DFT results

HSE predicts that boron incorporated on the sulfur sublattice in ordered GeSe0.75S0.25 in P-1 (atomically ordered alloy) has a shortest B–Se separation, defect charge +3 of 2.03 angstrom and an off-center displacement of B (charge state +3) of 1.96 angstrom.